Calculated properties

When La2C3 (I-43d) is calculated with GGA-PBE, the mean density of states in a window of roughly ±0.4 eV centred on EF is 0.669 states/eV per atom.